Simulation summary

We ran r²SCAN ΔSCF on HSE06 geometries on an O atom (bonded to 3 Si at 1.71 to 1.90 Å; 2.3 Å from the defect's centre; 0.5 Å into the 4H-SiC from the interface) at a Si vacancy (charge +2; 2.2 Å into the 4H-SiC from the interface) in a stack of SiO<sub>2</sub> on a 4H-SiC(11-20) substrate (remark: atoms' shifts narrowly missed their lab check; one small model of the interface; includes a wider rearrangement of the stack; atoms move off their sites) and found that its O 1s chemical shift relative to the same atom in the absence of the defect is 2.31 eV.

When F on O's site next to Ti on Zr's site in monoclinic ZrO2 (space group P21/c) (charge -1, spin 1, on the O site with 3 Zr at a mean 2.09 Å, about C1 symmetry, nucleus: Ti with 6 O at 2.14 to 2.29 Å and 1 F at 2.20 Å, part of the defect and with the most spin) is calculated with DFT-HSE06 (remark: not checked against measurements), the ⁴⁷Ti quadrupolar coupling constant is 19.6 MHz and the EFG asymmetry parameter η is 0.77.

We ran ωB97M-V/SMD//B3LYP-D4 on the aqueous oxidation of the Ge-Si bond of Ge(SiH3)(OH)F-SiH3 (a cluster model of SiGe) by HO2⁻ (3 further explicit waters, etchant at 1 mol/L, multistep oxidation) (remark: this method missed its lab check; no saddle was found, so a constrained structure stands in for it) and found that its relative Gibbs energy of TS1 (Si-O formation, 25 °C, separated reactants taken as zero) is 16.1 kJ mol⁻¹ and its Gibbs free energy of TS2 (Ge–Si bond cleavage) relative to the separated reactants at 25 °C is -13.1 kJ mol⁻¹.

When vacant O site near the boundary between non-crystalline ZrO<sub>2</sub> and non-crystalline Al<sub>2</sub>O<sub>3</sub> (2.0 Å into the amorphous ZrO<sub>2</sub> from interface 1, site bonded to 3 Zr, E<sub>F</sub> at the VBM of amorphous ZrO<sub>2</sub>, vs. O<sub>2</sub> molecules) is calculated with HISS (remark: one site in one model; not converged with the cell's size; not checked against measurements), the E<sub>f</sub> (q = -1) is 11.94 eV and the E<sub>f</sub> (q = -2) is 17.43 eV.